Simulation summary

Compound	Symmetry	Theory	Result
rhombohedral Ag₂Zn(CO₃)₂	R3̄, no. 148	the study of doping limits (r2SCAN, against HSE06's band edges)	n-type dopability limit below the conduction-band minimum (CBM) 1.19 eV; E_pin(p-type) − E_VBM 0.49 eV
cubic cadmium pyrotantalate	Fd3̄m, no. 227	the study of doping limits (r2SCAN, against HSE06's band edges)	n-type dopability limit below the conduction-band minimum (CBM) -0.19 eV; E_pin(p-type) − E_VBM 1.64 eV
orthorhombic SrEr₂Se₄	Pnma, no. 62	the study of doping limits (r2SCAN+rVV10, against HSE06's band edges)	n-type dopability limit below the conduction-band minimum (CBM) -0.60 eV; E_pin(p-type) − E_VBM -0.38 eV
monoclinic Sr₄LaO(BO₃)₃	Cm, no. 8	the study of doping limits (r2SCAN, against HSE06's band edges)	n-type dopability limit below the conduction-band minimum (CBM) 1.14 eV; E_pin(p-type) − E_VBM 1.95 eV
tetragonal AgCd₂GaO₄	I4̄2m, no. 121	the study of doping limits (r2SCAN, against HSE06's band edges)	n-type dopability limit below the conduction-band minimum (CBM) -0.97 eV; E_pin(p-type) − E_VBM 1.51 eV; lower of the two doping limits, each measured into the gap from its band edge -0.97 eV
ZnGaPS	R3m	the study of doping limits (r2SCAN+rVV10, against HSE06's band edges)	n-type dopability limit below the conduction-band minimum (CBM) 0.72 eV; E_pin(p-type) − E_VBM 0.09 eV
tetragonal AgIn₅Te₈	P4̄2m, no. 111	the study of doping limits (r2SCAN+rVV10, against HSE06's band edges)	n-type dopability limit below the conduction-band minimum (CBM) 0.18 eV; E_pin(p-type) − E_VBM 0.35 eV
Ca3Nb2O8	R-3m	the study of doping limits (r2SCAN, against HSE06's band edges)	n-type dopability limit below the conduction-band minimum (CBM) 0.87 eV; E_pin(p-type) − E_VBM 2.25 eV
orthorhombic Sr₂BiVO₆	Cmc2₁, no. 36	the study of doping limits (r2SCAN, against HSE06's band edges)	n-type dopability limit below the conduction-band minimum (CBM) 0.93 eV; E_pin(p-type) − E_VBM 0.66 eV
monoclinic AgCuZrTe₃	C2/m, no. 12	the study of doping limits (r2SCAN+rVV10, against HSE06's band edges)	n-type dopability limit below the conduction-band minimum (CBM) 0.20 eV; E_pin(p-type) − E_VBM -0.17 eV; larger of the doping-limit offsets EC − E_lim(n) and E_lim(p) − EV 0.20 eV
orthorhombic SrSnN₂	Pna2₁, no. 33	the study of doping limits (r2SCAN, against HSE06's band edges)	n-type dopability limit below the conduction-band minimum (CBM) -0.56 eV; E_pin(p-type) − E_VBM 0.94 eV; lower of the two doping limits, each measured into the gap from its band edge -0.56 eV
rhombohedral NaSr₃NbO₆	R3̄c, no. 167	the study of doping limits (r2SCAN, against HSE06's band edges)	n-type dopability limit below the conduction-band minimum (CBM) 0.30 eV; E_pin(p-type) − E_VBM 0.85 eV
Ba3AlAs3	Cmce	the study of doping limits (r2SCAN+rVV10, against HSE06's band edges)	n-type dopability limit below the conduction-band minimum (CBM) -0.235 eV; E_pin(p-type) − E_VBM -0.14 eV
chalcopyrite copper aluminum telluride	-	the study of doping limits (r2SCAN+rVV10, against HSE06's band edges)	n-type dopability limit below the conduction-band minimum (CBM) 1.44 eV; E_pin(p-type) − E_VBM -0.33 eV; lower of the two doping limits, each measured into the gap from its band edge -0.33 eV
TlGaTe2	I4/mcm	the study of doping limits (r2SCAN, against HSE06's band edges)	n-type dopability limit below the conduction-band minimum (CBM) -0.15 eV
lanthanum zirconate pyrochlore	-	the study of doping limits (r2SCAN, against HSE06's band edges)	n-type dopability limit below the conduction-band minimum (CBM) 0.83 eV; E_pin(p-type) − E_VBM 1.29 eV